Computed values

With optB88-vdW, we obtain for a neutral Pb-on-Se antisite in MgPbSSe [P-6m2] (32-atom cell) a theoretical gap between the highest occupied and lowest unoccupied levels of 0.000 eV.
Calculations on a sheet of InGeS3 with HSE06 yield an electron affinity (EA) of 4.28 eV.
Calculations on a neutral Va<sub>Se</sub> center (next to 3 Cd and 1 Hg) in ordered Cd<sub>0.75</sub>Hg<sub>0.25</sub>Se<sub>0.5</sub>Te<sub>0.5</sub> [Pm] (32-atom cell, chemical potentials of the pure elements) with LDA (remark: doubtful: it includes the strain energy of another functional's geometry) yield an energy of formation of 2.33 eV.
Calculations on CoNiCu<sub>6</sub>Al<sub>4</sub> [C2/m] with PET-OMat-S (machine-learned potential) yield a transverse elastic wave velocity in the polycrystal of 2.711 km/s and a Debye temperature derived from elastic moduli of 387.0 K.
Calculations on RbCaBrI<sub>2</sub> [P2<sub>1</sub>/m] with HSE06 yield a shortest interatomic contact of 2.781 angstrom.
Calculations on the (10-10) surface of La3Pd2CuAl3 [P-62m] (12.5 Å film) with r2SCAN+SOC yield a vacuum work function of 2.45 eV.
With HSE03, we obtain for ordered In<sub>0.2</sub>Ga<sub>0.2</sub>Al<sub>0.6</sub>P (11-20) [R3m] (7.8-Å-thick slab) a theoretical energy gap of 1.89 eV.
With HSE12s, we obtain for Ti<sub>6</sub>ZnAs<sub>2</sub> (10-10) [P-62m] (11.9-Å-thick slab) a density of states within about 0.2 eV of the Fermi energy of 0.678 states/eV per atom.
Calculations on the (010) surface of KNaTl2O2 [Cm] (3.5 Å film) with r2SCAN yield an ionisation energy of 3.54 eV.
Calculations on Ca3NiAl3Si2 [P-62m] with r2SCAN+rVV10 (remark: doubtful) yield a density of states within about 0.2 eV of the Fermi energy of 0.430 states/eV per atom.
With optB88-vdW, we obtain for the (10-10) surface of SrPd2In [P63/mmc] (7.9 Å film) (remark: doubtful) a density of states within about 0.2 eV of the Fermi energy of 0.513 states/eV per atom.
With r2SCAN, we obtain for ordered Mg<sub>0.25</sub>Hg<sub>0.25</sub>Zn<sub>0.5</sub>Te<sub>0.25</sub>Se<sub>0.75</sub> [P1] an atomic volume of 26.6 Å³/atom.